- rhombohedral Bi2S2Te in R3m: r2SCANh calculated minimum direct band gap 1.54 eV, calculated band gap in the presence of spin-orbit coupling 0.68 eV, density 6.77 g/cm3, energy relative to competing phases 23 meV/atom
- monoclinic Ag2Al2STe3 in C2, (11-1) surface: r2SCAN+rVV10 surface energy 0.46 J m-2
- LuZnFeO4 in R3m: r2SCAN+U shear modulus 63 GPa, modulus of elasticity 169 GPa
- monoclinic Br16Ca5Pb2Sn in Cm: HSEsol (remark: without LO-TO splitting) highest Γ-point phonon frequency 240 cm-1
- Sr2SiS4 in P21: r2SCAN meta-GGA density 3.18 g/cm3, cohesive energy 4.68 eV per atom; vs experimental value: Sr2SiS4 (monoclinic, P21/m): density = 3.23 g/cm³ (X-ray density)
- La2ZnO4 in P42/ncm: r2SCAN meta-GGA density 6.87 g/cm3, energy relative to competing phases 55 meV/atom, cohesive energy 6.00 eV per atom
- trigonal Al2Li3Mg4 in P-3m1: r2SCAN meta-GGA V/N 19.1 Å³/atom
- NpRh3 in Pm-3m: r2SCAN meta-GGA maximum on-site magnetic moment 2.74 μB, magnetization 0.00 T, abs((N_↑ − N_↓)/(N_↑ + N_↓)) at E_F 0.00 %, ferromagnetic stabilization energy relative to the lowest competing magnetic order -127 meV per magnetic atom
- tetragonal Co5FeGa2 in I4/mmm: r2SCAN+rVV10 density 8.88 g/cm3, energy relative to competing phases 43 meV/atom, cohesive energy 4.64 eV per atom, density of states at the Fermi level 0.39 per eV per atom
- half-Heusler PtSnTi in F-43m, start: HSE06: G₀W₀@HSE06 smallest direct quasiparticle gap from G0W0 on top of HSE06 1.86 eV, E_g^dir − E_g (HSE06+G0W0) 0.67 eV
- Ta3W13 in Pm-3m: r2SCAN meta-GGA bulk elastic modulus 300 GPa
- monoclinic BiGd3O3 in C2/m, (10-2) surface: r2SCAN+rVV10 surface energy 0.93 J m-2
- Zr6Co7Al16 in Fm-3m, (111) surface: r2SCAN meta-GGA surface energy 2.00 J m-2
- monoclinic AuBi2Pd8 in C2/m, (100) surface: r2SCAN meta-GGA (remark: on (100), C next to Pd, O to Bi and Pd) r2SCAN CO2* dissociation barrier 1.62 eV, r2SCAN activation energy for CO2 dissociation from the gas phase 1.464 eV, r2SCAN energy of CO2 fragments coadsorbed on neighboring sites 1.02 eV, r2SCAN transition-state energy for CO2 dissociation 1.46 eV
- orthorhombic In5Y3 in Cmcm: r2SCAN meta-GGA V/N 25.8 Å³/atom
- tetragonal barium peroxide: derived from the study of a defect (r2SCAN, against HSE06's band edges), and from the study of self-trapping (r2SCAN, with the carrier's self-interaction removed) energy change on substituting a proton for a hole 0.73 eV
- Ag4Sn in I4/m: r2SCAN+rVV10 shear modulus 27 GPa, modulus of elasticity 75 GPa
- tetragonal GeSeTh in I4/mmm: r2SCAN meta-GGA V/N 24.3 Å³/atom
- CeCo3Cu2 in P6/mmm: r2SCAN meta-GGA maximum on-site magnetic moment 1.69 μB, magnetization 0.44 T, abs((N_↑ − N_↓)/(N_↑ + N_↓)) at E_F 49 %
- Ge2ON2 in Cmc21, (100) surface: r2SCAN meta-GGA surface energy 1.99 J m-2
- monoclinic Lu2O7V2 in C2/m: r2SCAN+rVV10 bulk elastic modulus 146 GPa
- tetragonal Ag2MgS4Sn in P-42m: r2SCAN meta-GGA lowest antisite pair formation energy 0.27 eV
- NaDyO2 in C2/c, neutral O vacancy: r2SCAN meta-GGA (remark: 4f moments left out) change in total supercell magnetisation on introducing a vacancy 0.00 μB
- Ca7CdZr12O32 in Cm: r2SCAN meta-GGA bulk elastic modulus 123 GPa
- cubic Ca7F16Mg in Fm-3m: PBE0 V/N 13.1 Å³/atom
- tetragonal NiPt15Si8 in I-4m2, dilute Ni solute: r2SCAN meta-GGA enthalpy of solution of the dopant -0.36 eV, dopant ΔH_sol at saturation 0.22 eV, impurity relaxation volume Ω_rel -4.3 Å³, solute-vacancy binding energy -0.15 eV
- hexagonal C32MoSi31V64 in P-6m2: r2SCAN meta-GGA V/N 11.2 Å³/atom
- monoclinic O11Sr4V4 in C2/c: HSE06 hybrid DFT maximum on-site magnetic moment 1.48 μB, magnetization 0.00 T, ferromagnetic stabilization energy relative to the lowest competing magnetic order -5 meV per magnetic atom
- orthorhombic indium(III) fluoride in Cmcm: r2SCAN meta-GGA formation energy from the elements -2.79 eV per atom; vs experimental value: InF3 (R-3c): formation enthalpy = -1189.9 kJ/mol (298 K)
- monoclinic AsS2Sb2 in C2/m, neutral vacancy on the sulfur sublattice: r2SCAN+rVV10 change in total supercell magnetisation on introducing a vacancy 0.00 μB
- tetragonal Be15CaHg16Te32 in I-4: HSEsol formation energy from the elements -0.39 eV per atom
- monoclinic Cu2Ga3Y in C2/m, (11-3) surface: r2SCAN+rVV10 surface energy 1.33 J m-2